First-principles data

HSE06+D3 predicts that tetrafluoroethylene (C2F4) (space group P2_1/c) (external pressure of 6 GPa) has a unit-cell parameter a of 4.184 angstrom, a unit-cell edge length b of 5.544 angstrom, a unit-cell edge length c of 5.882 angstrom, a ρ_calc of 2.765 g/cc, a mean nearest-neighbor separation of 1.312 angstrom and a shortest C nearest-neighbour distance of 1.309 angstrom.

r²SCAN gives ScInGaAlAs4 (space group Pm) (external pressure of 1 GPa) a unit-cell parameter a of 7.258 angstrom, a unit-cell edge length b of 4.115 angstrom, a unit-cell edge length c of 7.262 angstrom, a ρ_calc of 4.578 g/cc, a mean nearest-neighbor separation of 2.500 angstrom and a shortest Ga nearest-neighbour distance of 2.458 angstrom.

r2SCAN+rVV10 predicts that Mo2Re2S3Te5 (space group P3m1) has a unit-cell parameter a of 3.426 angstrom, a unit-cell edge length c of 26.65 angstrom, a ρ_calc of 7.960 g/cc, a mean nearest-neighbor separation of 2.584 angstrom, a shortest Te nearest-neighbour distance of 2.680 angstrom and a largest Te–ligand distance in the first coordination shell of 2.717 angstrom.

GGA-PBEsol gives a sheet of NpSO5 a unit-cell parameter a of 4.272 angstrom, a unit-cell edge length b of 9.364 angstrom, a mean nearest-neighbor separation of 1.637 angstrom, a vertical distance between the top and bottom atoms of 3.257 angstrom, a shortest O nearest-neighbour distance of 1.550 angstrom and a largest O–ligand distance in the first coordination shell of 1.750 angstrom.

r2SCAN+rVV10 predicts that C4H12F4O2Se2Pb2 (space group P-1) (external pressure of 4.5 GPa) has a unit-cell parameter a of 5.452 angstrom, a unit-cell edge length b of 7.060 angstrom, a unit-cell edge length c of 7.382 angstrom, a ρ_calc of 4.861 g/cc, a mean nearest-neighbor separation of 1.422 angstrom and a mean distance between the Se site and its first-shell neighbors of 1.707 angstrom.

r²SCAN predicts that Mg2MoInO6 (space group R3) (under biaxial strain of -1% in the (0001) plane) has a unit-cell parameter a of 5.168 angstrom, a unit-cell edge length c of 14.20 angstrom, a ρ_calc of 5.390 g/cc, a mean nearest-neighbor separation of 1.981 angstrom, a shortest Mg nearest-neighbour distance of 1.992 angstrom and a largest Mg–ligand distance in the first coordination shell of 2.174 angstrom.

GGA-PBEsol predicts that FeCo3 (space group Pm-3m) has a unit-cell parameter a of 3.492 angstrom.

As measured, unstrained TaS2 (phase not stated) has a density of 6.86 g/cm³. As measured, unstrained TaS2 (γ, C19 type, R-3m) has a = 3.32 Å (X-ray diffraction). r2SCAN+D3(BJ) predicts that tantalum disulfide (TaS2) (space group R-3m) (-1% strain applied along the [0001] axis) has a unit-cell parameter a of 3.365 angstrom, a unit-cell edge length c of 35.52 angstrom, a ρ_calc of 7.011 g/cc, a mean nearest-neighbor separation of 2.464 angstrom, a shortest S nearest-neighbour distance of 2.464 angstrom and a largest S–ligand distance in the first coordination shell of 2.464 angstrom.